DFT results

LDA gives TiTaGe2Si2 (F222) (-2.25% uniaxial strain along [100], other dimensions held) a density of states within about 0.2 eV of the Fermi level of 0.282 states/eV per atom.
PBE+D3(BJ) gives NaAuZnO2 (I4mm) (at 7.5 GPa) a density of states within about 0.2 eV of the Fermi level of 0.135 states/eV per atom.
optB88-vdW gives WVS4 (#8) (on the lattice of NbWS4) a density of states within about 0.2 eV of the Fermi level of 0.476 states/eV per atom.
PBE+D3(BJ) gives PbSiAs2 (R3m) a density of states within about 0.2 eV of the Fermi level of 0.154 states/eV per atom and a mean Fermi velocity of 3.736 10⁵ m/s.
WC predicts that Al$_2$IrNiRu (I4mm, #107) has a density of states within about 0.2 eV of the Fermi level of 0.976 states/eV per atom.
r2SCAN+SOC gives ordered Ge$_{1.5}$Si$_{0.5}$C (P3m1, #156) (pressurized to 1 GPa) a density of states within about 0.2 eV of the Fermi level of 0.271 states/eV per atom.
PBEsol predicts that Cu$_2$YLaSb$_4$ (P4mm, #99) (+1.2% isotropic strain within the (110) plane) has a density of states within about 0.2 eV of the Fermi level of 0.307 states/eV per atom and a mean in-plane stress, positive in tension of 1.812 GPa.
PBE+D3 predicts that Na$_4$PNCl$_2$ (P3m1, #156) has a density of states within about 0.2 eV of the Fermi level of 0.169 states/eV per atom.
PBEsol predicts that Ga$_2$CdAs$_2$ (Cmmm, #65) (remark: doubtful) has a density of states within about 0.2 eV of the Fermi level of 0.384 states/eV per atom.
MS2 predicts that Mn$_2$IrFe (Fm$\bar{3}$m, #225) (-1% uniaxial deformation along [001]) has a density of states within about 0.2 eV of the Fermi level of 0.596 states/eV per atom, a mean Fermi velocity of 3.879 10⁵ m/s, a spin polarisation near the Fermi level of 83.53 % and a largest spin moment on one atom of 3.238 μB.
r²SCAN predicts that TiNiCuCd (P4mm) has a density of states within about 0.2 eV of the Fermi level of 0.427 states/eV per atom and a mean Fermi velocity of 4.545 10⁵ m/s.
r²SCAN gives WTiCB (R3m, #160) a density of states within about 0.2 eV of the Fermi level of 0.353 states/eV per atom and a mean Fermi velocity of 4.812 10⁵ m/s.